r2SCAN predicts that monoclinic Cu2PdO3 in C2/c, #15 has a net magnetization of 0.0 μB per atom.
r2SCAN+rVV10 predicts that monoclinic Zr2I3Cl in P2_1/m, #11 has a ρ of 5.55 g cm⁻³, a decomposition energy ΔE_d (compound minus competing phases) of 52 meV per atom and a cohesive energy E_c of 4.18 eV atom⁻¹.